{"compound": "Tl6Se2S", "space_group": "C2/m, No. 12", "method": "HSE06", "calculated least direct gap [eV]": 1.04, "calculated band gap with spin-orbit coupling [eV]": 0.59, "calculated least direct gap with spin-orbit coupling [eV]": 0.86}
{"compound": "KPbSb", "space_group": "P63mc, No. 186", "method": "r2SCAN shifted to the HSE06 gap+SOC", "calculated onset above band gap [eV]": 0.01, "onset of direct absorption at 10 per μm [eV]": 1.24, "direct absorption at 589 nm [per μm]": 28, "efficiency of an ideal solar cell 0.5 μm thick by direct absorption [%]": 6.6}
{"compound": "SrAl2O4", "space_group": "P21", "method": "r2SCAN", "shear modulus [GPa]": 48.9, "Young's modulus [GPa]": 123, "Poisson ratio": 0.26, "density [g/cm³]": 3.56, "hydrostatic bulk modulus [GPa]": 85.2, "universal anisotropy index": 0.20}
{"compound": "CsBa2LaBr8", "space_group": "Pmmm, No. 47", "method": "r2SCAN+SOC", "valence spin splitting [meV]": 0.00, "valence spin splitting coefficient α [eV Å]": 0.00, "conduction spin splitting [meV]": 0.00, "conduction spin splitting coefficient α [eV Å]": 0.00}
{"compound": "SrYSe2", "space_group": "R-3m, No. 166", "method": "r2SCAN+rVV10", "absorption of a small sphere in water (400 to 700 nm) [μm²/μm³]": 11, "absorption of a small sphere in water (700 to 1350 nm) [μm²/μm³]": 34}
{"compound": "brownmillerite Sr2Mn2O5", "space_group": "Ima2, No. 46", "method": "r2SCAN+U", "hole mass (along a) [m_e]": 1.2, "hole mass (along c) [m_e]": 3.1, "hole mass (along b) [m_e]": 6.4}
{"compound": "CsBrF", "space_group": "I4/mmm, No. 139", "method": "r2SCAN+rVV10", "mean Bader basin volume (Cs) [Å³]": 35.2, "mean Bader basin volume (Br) [Å³]": 35.0, "mean Bader basin volume (F) [Å³]": 16.4}
{"compound": "FeCo4", "space_group": "C2/m, No. 12", "method": "r2SCAN", "field gradient Vzz (Fe) [×10²¹ V/m²]": -1.12, "field gradient's asymmetry (Fe)": 0.23}
{"compound": "LiAgZnF6", "space_group": "P42nm", "method": "r2SCAN", "electron density of states mass [m_e]": 28, "effective density of conduction states at 300 K [per cm³]": 3.8e+21, "distance to the next conduction band of its spin [eV]": 0.00, "hole mass [m_e]": 11, "hole density of states mass [m_e]": 11, "effective density of valence states at 300 K [per cm³]": 9e+20}
{"compound": "barium bismuth tantalate", "space_group": "Cmc21, No. 36", "method": "r2SCAN", "calculated band gap with spin-orbit coupling [eV]": 2.84}
{"compound": "NbRhIrPt", "space_group": "Pmmm, No. 47", "method": "r2SCAN", "electrons per atom (filled shells, Pt 5d)": 8.8, "band centre from the Fermi level (filled shells, Pt 5d) [eV]": -4.44}
{"compound": "NaZnAsO4", "space_group": "P63", "method": "HSE06", "calculated least direct gap [eV]": 4.96, "calculated band gap with spin-orbit coupling [eV]": 4.96}
{"compound": "Nb3BP", "space_group": "Cmcm", "method": "r2SCAN", "permittivity at 633 nm (ε1)": 3.6, "permittivity at 633 nm (ε2)": 22}
{"compound": "C4H14MgN2O10P2", "space_group": "P21, No. 4", "method": "r2SCAN+rVV10", "bulk modulus [GPa]": 34}
{"compound": "Ni4Au2Sn7", "space_group": "C2/m, No. 12", "method": "r2SCAN", "states at the Fermi level per eV per atom of its element (Ni 3d)": 0.36, "states at the Fermi level per eV per atom of its element (Au 5d)": 0.087, "states at the Fermi level per eV per atom of its element (Sn 5s)": 0.067, "states at the Fermi level per eV per atom of its element (Sn 5p)": 0.29}
{"compound": "CsUPuO6", "space_group": "Imma, No. 74", "method": "r2SCAN shifted to the HSE06 gap", "calculated onset above band gap [eV]": 0.19, "onset of direct absorption at 10 per μm [eV]": 3.40, "direct absorption at 589 nm [per μm]": 0.00, "efficiency of an ideal solar cell 0.5 μm thick by direct absorption [%]": 8.0}